DFT results

r2SCAN, with independent particles run on monoclinic Sr2Ru3O8 in C2/m, #12, gap: own, wavelength: 248, period: 100, width: 30, height: 150 finished: film n at 248 nm = 2.39, imaginary part of the film's refractive index at 248 nm = 0.60
r2SCAN, with independent particles run on rhombohedral Ba8Sb10O27 in R3, #146, gap: own, wavelength: 248, period: 100, width: 30, height: 150 finished: film n at 248 nm = 2.18, imaginary part of the film's refractive index at 248 nm = 0.80